First-principles data

We ran transition-state theory on rev-vdW-DF2//r2SCAN+rVV10 on the reaction F* + MoCl5 → Cl* + MoFCl4 on a-SiO2 with 4.1 F/nm² (1.45 nm² supercell, gas pressure 10 Pa) (remark: this method missed its lab check on sticking probabilities; one patch of a glass that a learned potential made; the slab has a lower form) and found that its Arrhenius Ea of the reaction from the adsorbed state at 250 °C is 1.07 eV, its log10 k_fwd (k_fwd in s⁻¹, adsorbed reactant) at 250 °C is 1.7, its log10(k_−1/s⁻¹) for the reverse step at 250 °C is 8.1 and its log10 of the reactive uptake coefficient at 250 °C is -11.5.
When a single Ir adatom at a densely packed step edge of Ta(110) is calculated with DFT-PBEsol, the dNN(Ta) at the step foot is 2.42 Å, the q_Bader at the step foot is -1.27 e and the magnitude of the Hirshfeld spin moment at the step's foot is 0.00 Bohr magnetons.
When a C vacancy complexed with an interstitial H atom (V_C–H_i) in 3C-SiC (space group F-43m) (energetically preferred configuration in each charge state) is calculated with DD-r2SCAN (remark: not checked against measurements), the lowest principal elastic dipole moment at charge 0 (positive sign: defect expands the lattice) is -12.0 eV, the P2 (q = 0), elastic dipole tensor eigenvalue with P1 ≤ P2 ≤ P3 (positive for expansion) is 7.4 eV and the P1 in the 0 charge state (elastic dipole principal values ordered P1 ≥ P2 ≥ P3, positive for dilatation of the crystal) is 10.8 eV.
When the tetragonal P42/nmc phase of HfO2 with Gd (6.25% of cation sites) and Ce (3.12% of cation sites), charge-balanced by vacancies on 1.56% of the O sublattice (fully relaxed, single Hf29Gd2CeO63 SQS) is calculated with r2SCAN+rVV10 (remark: the tetragonal cell is distorted, and is tetragonal only on average; the cell is held, and may deform if free), the effective frequency of the polar phonons is 202 1/cm.
We ran CCSD(T)//ωB97X-D3(BJ) on the vapor-phase conversion of AlCl3 and CH3 into AlCl2 and CH3Cl by an abstraction mechanism and found that its molar reaction enthalpy ΔrH at T = 298 K is 138.4 kJ mol⁻¹.
We ran B2GP-PLYP-D3(BJ)//ωB97X-D3(BJ) on the gas-phase dissociative electron attachment e⁻ + PMe2(iPr) → PMe(iPr)⁻ + CH3 (remark: not checked against measurements) and found that its minimum energy thermochemically required for the reaction at 0 K is 2.36 eV.
We ran transition-state theory on RPBE//r2SCAN+rVV10 on the reaction SiH2Cl2(g) → SiH2Cl* + Cl* (dissociative adsorption; SiH2Cl goes to the Ge atom and Cl to the Si atom) at two bonded surface atoms (bare Si and bare Ge) on Si(110) with H termination away from the reaction site (1.25 nm² surface cell) (remark: r2SCAN+rVV10 missed its lab check on barriers) and found that its log10 of the rate in s⁻¹ per unoccupied site for gas-phase reactant at 1 Torr crossing the barrier at 400 °C is -3.8, its log10 of the rate in s⁻¹ per unoccupied site for gas-phase reactant at 1 Torr crossing the barrier at 600 °C is -2.7, its log10 of the rate in s⁻¹ per unoccupied site for gas-phase reactant at 1 Torr crossing the barrier at 800 °C is -1.9 and its log10 of the rate in s⁻¹ per unoccupied site for gas-phase reactant at 1 Torr crossing the barrier at 1000 °C is -1.4.
We ran DFT-r2SCAN on vacancy-trapped hydrogen in Al (space group Fm-3m) (H in 3-fold Al coordination) and found that its shortest hydrogen-aluminum distance is 1.84 Å and its d(H–V_Al) with the vacancy at the nearest ideal Al site is 1.55 Å.
We ran r2SCAN+rVV10//rev-vdW-DF2 on the splitting of adsorbed SiH3Cl into adsorbed SiH2Cl and one hydrogen adatom on Si-terminated CoSi2(111) with silicon predeposited at an areal density of 16.1 atoms/nm² (surface cell area 1.12 nm²) (remark: the same calculation in rev-vdW-DF2 missed its lab check on clean surfaces' barriers; DFT didn't follow the whole path) and found that its barrier height from the adsorbed reactant to the transition state is 0.52 eV, its activation energy of the reverse reaction from the separately adsorbed products is 1.60 eV and its ETS − E(gas-phase reactant) is 0.25 eV.
We ran r2SCAN (VASP) on Cd on Ru's site at the intrinsic stacking fault on (111) in Ru (space group Fm-3m) and found that its cadmium Bader net charge at the nearest site to the fault plane is 0.3 e, its distance from Cd on the site closest to the fault plane to its nearest Ru neighbor is 2.723 Å, its distance of the Cd atom from its nominal position when occupying the site nearest the fault plane is 0.08 Å, its Q_Bader(Cd), far from the fault is 0.3 e, its d_min(Cd–Ru) far from the fault is 2.765 Å and its off-site shift Δr(Cd) at a site remote from the fault is 0.00 Å.
When dissociative ionization of gaseous BH2I into BH2 + I⁺ + 2 e⁻ by electron impact is calculated with B2GP-PLYP-D3(BJ)//ωB97X-D3(BJ) (remark: not checked against measurements), the minimum energy thermochemically required for the reaction at 0 K is 13.89 eV.
When an extra In atom in fluorosilicate glass (SiOF) with 7% F (Fermi level at mid-gap) is calculated with r2SCAN+rVV10 on r2SCAN geometries (remark: not checked against measurements; the glass is a bond-switching model), the minimum-energy charge state q is 1 e.
We ran r2SCAN+rVV10//rev-vdW-DF2 on the reaction tmeda* → CH3N(CH3)CH2CHN(CH3)CH3* + H* on Ni/Si-terminated NiSi(010) (axes b < a < c) (tmeda: tetramethylethylenediamine) (remark: the same calculation in rev-vdW-DF2 missed its lab check) and found that its barrier height from the adsorbed reactant to the transition state is 1.21 eV and its ETS − E(gas-phase reactant) is -0.67 eV.
We ran harmonic transition-state theory on optB88-vdW//rev-vdW-DF2 on the reaction SiH4* → SiH3* + H* on Mo(110) precovered with 10.7 F per nm² (1.12 nm² cell) (remark: the same calculation in rev-vdW-DF2 missed its lab check on clean surfaces' barriers; the layer has a lower arrangement that the search missed; the layer rearranges into a higher form than its reference, and a lower one may exist) and found that its log10(reaction probability per collision from the gas) at 300 °C, site blocking by the layer ignored is 0.0.
We ran B2GP-PLYP-D3(BJ)//ωB97X-D3(BJ) on the Re⁺ + H + 2e⁻ channel of gas-phase ReH electron ionization (remark: not checked against measurements) and found that its minimum energy thermochemically required for the reaction at 0 K is 9.87 eV.
We ran HSE06 ΔSCF on a Si atom (bonded to 1 O at 1.67 Å and 3 Si at 2.36 to 2.57 Å; 1.4 Å from the defect's centre; 0.6 Å into the Si from the interface) at an O vacancy (charge 0; 0.5 Å into the amorphous SiO2 from the interface) in a stack of SiO2 on Si(001) (remark: atoms' shifts narrowly missed their lab check; one small model of the interface; the frozen core made Si's shifts 12% too large in test molecules) and found that its Si 2p binding energy shift with respect to the same atom without the defect is -0.50 eV.